{"compound": "trigonal Sm2O2CN2", "space_group": "P-3m1, no. 164", "method": "DFT (r2SCAN)", "G-modulus [GPa]": 25, "tensile modulus [GPa]": 70}